{"formula": "Be2MgTe3", "sg": "No. 36", "xc": "r2SCAN+rVV10", "volume [Å³ per atom]": 26}
{"formula": "V15NiSi8O56", "sg": "No. 146", "xc": "HSEsol", "volume [Å³ per atom]": 13}
{"formula": "NbBrCl4", "sg": "No. 2", "case": "(1-11) surface", "xc": "r2SCAN+rVV10", "surface energy [J/m²]": 0.1}
{"formula": "CdZr", "sg": "No. 123", "xc": "r²SCAN", "remark": "the magnetic order is undecided", "largest atomic moment [μB]": 0.49, "magnetisation [T]": 0.00, "size of the spin polarisation at Fermi level [%]": 0.00, "lead of parallel spins over the best other order [meV per magnetic atom]": -4}
{"formula": "FeBa3SbO7", "sg": "No. 107", "xc": "r2SCAN+U", "bulk modulus [GPa]": 102}
{"formula": "LaMnSi2", "sg": "Cmcm", "case": "(150) surface", "xc": "r²SCAN", "remark": "on (150), nearest to Mn", "barrier to splitting gaseous H2 in r2SCAN [eV]": 0.213, "energy of H2's fragments side by side in r2SCAN [eV]": 0.09, "transition-state energy for splitting H2 in r2SCAN [eV]": 0.21}
{"formula": "Nb5Te4", "sg": "I4/m", "case": "(100) surface", "xc": "r2SCAN+rVV10", "work function [eV]": 4.0}
{"formula": "MgCdTe2", "sg": "R3m", "xc": "HSE", "calculated band gap [eV]": 2.1}
{"formula": "Ho5TlTe4", "sg": "No. 87", "xc": "RPBE", "remark": "−0.24 eV on another face", "adsorption energy of N by RPBE [eV]": -0.44}
{"formula": "MgLa2O2Se2", "sg": "No. 115", "xc": "r²SCAN", "net moment [μB per atom]": 0.0}
{"formula": "weberite-type Na2Te2O7", "xc": "r²SCAN", "shear modulus [GPa]": 81, "Young's modulus [GPa]": 196}
{"formula": "CdZn2Te3", "sg": "Cc", "xc": "HSEsol", "volume [Å³ per atom]": 30}
{"formula": "Pb4Sb2Te2S5", "sg": "No. 166", "xc": "the RPA on parting layers (on PBEsol's orbitals, with r2SCAN+rVV10's spacing and relaxation)", "exfoliation energy by the RPA [meV/Å²]": 12.8}
{"formula": "MgAg2GeTe4", "sg": "No. 82", "case": "neutral Te monovacancy, Te-rich", "xc": "r2SCAN+rVV10", "defect formation energy [eV]": 1.9}
{"formula": "CaGeN2", "sg": "I-42d", "xc": "HSE06+D3", "energy of formation [eV per atom]": -0.8}
{"formula": "ZnCdMg2O4", "sg": "No. 121", "xc": "r²SCAN", "electronic permittivity by r2SCAN": 3.68}